{"compound": "cubic ordered GaAs0.875P0.125", "space_group": "F-43m, cubic", "system": "Mn substituting for Ga (Mn_{Ga}), 16e site (0.13, 0.13, 0.13)", "method": "r2SCAN with HSE06 band edges", "transition level above valence band (0/-1) [eV]": 0.27, "transition level below conduction band (0/-1) [eV]": 1.22}
{"compound": "Ba2Mg3F10", "space_group": "C2/m", "system": "K on Ba's site, site 4i at 0.11 0 0.72", "method": "r2SCAN with HSE06 band edges", "remark": "further charges may be stable", "emission width at 300 K (electron capture at charge 0) [eV]": 1.03}
{"compound": "cubic TiFeRhAl", "space_group": "F-43m, cubic", "system": "Al vacancy (V_{Al}), defect formation energy minimized over growth conditions", "method": "r2SCAN with HSE06 band edges", "remark": "further charges may be stable", "formation energy with Fermi level at valence band top (charge -3) [eV]": 5.18}
{"compound": "InP", "space_group": "F-43m", "system": "Si migration by the vacancy mechanism, zinc-blende, on In's site, paired with a vacancy of In, charge -2", "method": "DFT-HSE06", "migration barrier (in all three dimensions) [eV]": 3.14, "top of the highest hop in which the guest moves [eV]": 3.14}